DFT results

With r2SCAN, we obtain for a Ga atom (bonded to 4 O at 1.83 to 1.86 Å) in a-Ga-Zn-O (cation ratio Ga:Zn = 5:1) (undefected host, quenched structure no. 4) (remark: such values missed their lab check; a learned potential made the glass) a C_Q (e²qQ/h) of ⁷¹Ga of 9.1 MHz and an electric field gradient asymmetry parameter of 0.31.

With rev-vdW-DF2, we obtain for atomic I adsorbed on Si-terminated MnP-type RhSi(011) (axes b < a < c) precovered with 4.4 CH2CHCH2 per nm² (slab cell with a surface area of 1.58 nm²) (remark: this method missed its lab check on clean surfaces) an energy of adsorption (negative = exothermic) of -2.06 eV and an E$_{ads}$ − E$_{ads}$(clean surface), positive if weaker of 0.51 eV.

Calculations on the reaction PH3(g) → PH2* + H* (dissociative adsorption; PH2 goes to the Al atom and H to the Sb atom) at two bonded surface atoms (bare Al and bare Sb) on bare AlSb(110) surface (in-plane supercell area 1.61 nm²) with r²SCAN+rVV10 yield a P-Al bond length of the newly formed bond in the product of 2.34 Å and a H-Sb bond length of the newly formed bond in the product of 1.78 Å.

With r²SCAN on r²SCAN+rVV10 geometries, we obtain for a Sn atom (bonded to 4 N, and to N of the surface) of intact adsorbed Sn(NMe2)4 on distorted, bare (100) slab of cubic TaN (adsorbate coverage of 0.65 per nm²) (remark: the thin slab distorts; the surface is metastable, as it has a lower form; at best metastable, as a reacted form is lower) a ground-state q$_{Bader}$(Sn) of 2.02 e, a Bader charge on core-ionised Sn, counting the hole's positive charge of 2.03 e and an adsorbate Bader electron gain in the core-hole state (overstates charge transfer) of 0.93.

Calculations on Re replacing Mg (Re$_{Mg}$) in Zn$_3$MgSe$_4$ in P$\bar{4}$3m, No. 215 (alloy with ordered site occupancies) with HSE06 (remark: spin-orbit coupling matters here, and is left out; less sure for a partly filled d or f shell; the host's gap may be too narrow) yield a (2+/1+) double donor level above the valence band of 0.70 eV, a (2+/1+) double donor level below the conduction band of 1.94 eV, a (1+/0) donor level above the valence band of 1.66 eV and a (1+/0) donor level below the conduction band of 0.98 eV.

With ωB97M-V//ωB97X-D3(BJ), we obtain for gaseous SbCl2(OSiMe3) (name: dichloro(trimethylsiloxo)antimony) a contribution of carbon 2p atomic orbitals to the molecular orbital that loses an electron on vertical ionization of 48 %, a contribution of oxygen 2p atomic orbitals to the molecular orbital that loses an electron on vertical ionization of 24 %, a contribution of silicon 3p atomic orbitals to the molecular orbital that loses an electron on vertical ionization of 7 %, a contribution of chlorine 3p atomic orbitals to the molecular orbital that loses an electron on vertical ionization of 6 %, a contribution of hydrogen 1s atomic orbitals to the molecular orbital that loses an electron on vertical ionization of 5 % and a √⟨r²⟩ of the orbital emptied upon vertical ionization of 2.2 Å.

With r2SCAN, we obtain for GaSb:Ge (F-43m, [Ge] = 1.1×10²¹ cm⁻³, 6.25% of the Sb sublattice) (periodically arranged neutral dopants, cell fixed to the undoped r2SCAN+rVV10 one) an average linear lattice strain if the cell were allowed to relax of -0.472 % and a doping-induced linear strain coefficient β (ε = βN) of -4.30 Å^3.

Calculations on Si(100)-(2×1) passivated with one H per dimer atom (two per dimer) at an adsorbed HF coverage of 5.1 per nm² (1.18 nm² slab cell) with r²SCAN+rVV10 (remark: a rebuilt layer, which a real surface needn't reach) yield an initial mean Bader charge of surface Si later bonded to 1 added H of 0.45 e and a Q$_{Bader}$ (mean, after modification) of surface Si bonded to 1 added H of 1.29 e.

With r2SCAN, we obtain for interstitial W (W$_{i}$) diffusion in titanium monosilicide in Pnma, No. 62 (lattice constants b < c < a) a net atomic charge of W from Bader analysis, lowest-energy state of -0.49 e, a magnetic moment of W in the lowest-energy state of 0 μB, a ground-state relaxation volume of 25.6 Å^3, a closest W-Si contact in the lowest-energy structure of 2.36 Å and a closest W-Ti contact in the lowest-energy structure of 2.52 Å.

With r²SCAN+rVV10, we obtain for a surface N atom (bonded to 2 Si, and to Zn of the adsorbate; level with the adsorbate-free surface's top heavy atom; one of 2 alike) beside intact adsorbed ZnEt2 on bare (10$\bar{1}$0)-oriented β-Si$_3$N$_4$ surface (adsorbate coverage of 0.76 per nm²) (remark: at best metastable, as a reacted form is lower) a smallest bonded N–Si distance of 1.64 Å, a largest bonded N–Si distance of 1.65 Å and a substrate–adsorbate bond distance d(N–Zn) of 2.16 Å.

Calculations on the reaction H2O → OH* + H* (dissociative adsorption) on bare TiN(100) (1.16 nm² cell) with r²SCAN+rVV10 (remark: this method missed its lab check on barriers; its electronic state is in doubt) yield an activation barrier relative to the adsorbed state of 0.40 eV, an energy of the transition state above the separated reactants of -0.31 eV and an E$_a$,rev of 0.27 eV.

Calculations on the Zn-vacancy pair (Zn$_{Ga}$–V$_{As}$) in CuAu-I ordered GaInAs$_2$ (atomically ordered alloy, global-minimum geometry for each charge state q) with r2SCAN (remark: not checked against measurements) yield an algebraically smallest eigenvalue of P$_{ij}$, the elastic dipole tensor, in the +2 charge state with E$_F$ at the valence-band edge (positive if the crystal expands) of 5.0 eV, an elastic dipole P$_{mid}$ (intermediate eigenvalue, positive for outward expansion of the crystal), charge +2, E$_F$ = VBM of 8.0 eV and a P$_1$ in the +2 charge state for E$_F$ = E$_v$ (elastic dipole principal values ordered P$_1$ ≥ P$_2$ ≥ P$_3$, positive for dilatation of the crystal) of 13.9 eV.

With DD-r²SCAN, we obtain for C replacing Al (C$_{Al}$) in 2H-aluminium nitride (net magnetization 1 μB (q = 0), 0 μB (q = -1)) (remark: such values missed their lab check) a free-to-bound emission linewidth at 0 K (hole capture in charge state -1) of 0.86 eV.

With rev-vdW-DF2 on r²SCAN+rVV10 geometries, we obtain for Ga adatom on free-standing O-doped 1H-MoSe$_2$ monolayer (one upper-face Se replaced by O) (remark: not checked against measurements) an E$_b$(top→bottom) through the sheet, referenced to the landing site of 3.83 eV and an energy barrier for penetration through the sheet from below, measured from the landing site of 3.32 eV.

Calculations on the reaction Al(N(CH3)2)(iPr-amd)* → Al(N(CH3)2)* + iPr-amd* on Al/Cu-terminated θ-CuAl2(101) (iPr-amd: N,N'-diisopropylacetamidinate) with optB88-vdW//rev-vdW-DF2 (remark: the same calculation in rev-vdW-DF2 missed its lab check; the saddle has no imaginary mode on a rigid slab; the surface itself rearranges; the barrier may be too low, as DFT didn't follow the whole path; DFT didn't follow the whole path) yield an intrinsic activation energy of the surface step, from the adsorbed reactant of 1.50 eV.

Calculations on an O atom (bonded to 1 In, 1 Ga and 2 Zn; 3.22 Å from the defect) at an O vacancy holding one H (charge -1; as H on metal; the missing O was bonded to 2 In, 1 Ga and 1 Zn; nearest metals In at 2.0 Å, In at 2.2 Å, Zn at 2.5 Å, Ga at 3.0 Å and Zn at 3.1 Å) in amorphous In-Ga-Zn oxide (In:Ga:Zn = 2:1:3) with r2SCAN (remark: not checked against measurements; a learned potential made the glass; metals trap two of the electrons, and in HSE06 such forms are almost never as stable as charge +1; without the cell's charged background, about 0.2 eV higher per unit of positive charge; with the core hole its sign may differ) yield an initial-state ΔBE(O 1s) vs. the O mean in the defect-free film of 0.36 eV and an initial-state oxygen 1s core-electron binding energy minus that of the same atom without the defect of 0.12 eV.

With HSE06, we obtain for Ag replacing Sc (Ag$_{Sc}$) in cubic scandium(III) oxide in Ia$\bar{3}$, No. 206 (Wyckoff 8a site with 6 O neighbours, mean distance 2.12 Å, chemical potentials set to the elemental phases) (remark: a hybrid suits this metal reservoir poorly; not checked against measurements) a defect formation enthalpy with the Fermi energy at midgap of 9.68 eV, a q minimizing the formation energy E$_f$(q) at E$_F$ = E$_g$/2 above the VBM of -2 e, a formation energy at the VBM for charge state +2 of 9.03 eV, a formation energy at the VBM for charge state +1 of 9.76 eV, a formation energy at the VBM for charge state 0 of 10.89 eV and a formation energy at the VBM for charge state -1 of 12.77 eV.

Calculations on Be migration by the vacancy mechanism in MoSi2 in I4/mmm (on Si's site, paired with a vacancy of Si) with RPBE on r²SCAN geometries (remark: not checked against measurements; activation energies built on it missed their lab check) yield an E$_m$ in the (001) plane of 0.51 eV, an upper limit on the migration energy for diffusion in all three dimensions of 1.48 eV and a highest transition-state energy among the impurity hops, referenced to the ground-state impurity–vacancy complex of 0.51 eV.

With harmonic transition-state theory on rev-vdW-DF2, we obtain for the reaction AlCl2I* → AlCl2* + I* on Al/Cu-terminated η2-CuAl(001) (axes b < c < a) (remark: this method missed its lab check on barriers) a 200 °C forward rate constant, log10(k/s⁻¹) of 9.4, a 300 °C forward rate constant, log10(k/s⁻¹) of 10.1, a 400 °C forward rate constant, log10(k/s⁻¹) of 10.5, a base-10 logarithm of the per-site reverse rate constant in s⁻¹ at 300 °C and unit coverages of 9.7 and a log10 of the reactive sticking coefficient at 300 °C of 0.0.

With r2SCAN, we obtain for an O atom (bonded to 1 Ga and 3 Zn; to 2 Ga and 2 Zn without the defect; 2.85 Å from the defect) at an O vacancy (charge +2; the missing O was bonded to 3 Zn; nearest metals Zn at 2.1 Å, Zn at 2.7 Å, Zn at 2.7 Å, Ga at 3.2 Å and Zn at 3.3 Å) in amorphous Ga-Zn oxide (Ga:Zn = 1:2) (remark: not checked against measurements; a learned potential made the glass; includes a lasting rearrangement of the glass; without the cell's charged background, about 0.2 eV higher per unit of positive charge; with the core hole its sign may differ) an initial-state ΔBE(O 1s) vs. the O mean in the defect-free film of 0.10 eV and an initial-state oxygen 1s core-electron binding energy minus that of the same atom without the defect of -0.26 eV.

Calculations on the F-Sn pair (F$_{O}$–Sn$_{Zn}$) in wurtzite zinc monoxide in P6$_3$mc, No. 186 (minimum-energy configuration at every charge state) with r2SCAN (remark: the pair may not be bound; not checked against measurements) yield a ΔV$_{rel}$ (q = +3, E$_F$ = E$_V$) of 24.4 Å^3, a relaxation volume for q = +3, E$_F$ at the CBM of 29.3 Å^3, a dE_f/dε_∥ ((001) biaxial strain, tension positive, charge state +3, E$_F$ = E$_{VBM}$) of -318 meV/% and a dE_f/dε (uniaxial stress ∥ [100], tensile ε > 0, q = +3, E$_F$ = E$_{VBM}$) of -84 meV/%.

Calculations on an extra Rh atom in PSG with P:Si = 1:8 (charge 0 e, most stable site in each amorphous cell, cell-averaged) with r2SCAN (remark: this method missed its lab check; the glass is a bond-switching model) yield a nearest-neighbor distance of Rh of 2.00 Å.

With DD-r²SCAN, we obtain for vanadium replacing Al in cubic aluminium arsenide (net magnetization 2 μB (q = 0), 3 μB (q = -1)) (remark: such barriers missed their lab check, and real ones can be far lower) a Marcus barrier for electron capture in charge state 0 of 0.16 eV.

With RPBE//rev-vdW-DF2, we obtain for SiH$_2$Cl$_2$* → SiH$_2$Cl* + Cl* on Ni/Si-terminated NiSi(111) with 1.9 Me-amd per nm² (1.54 nm² cell, Me-amd: N,N'-dimethylacetamidinate) (remark: an adsorbed state may be short-lived; the search may have missed a lower arrangement of the layer; getting through the layer probably has a higher barrier; an earlier saddle may be higher) an intrinsic activation energy of the surface step, from the adsorbed reactant of 0.47 eV.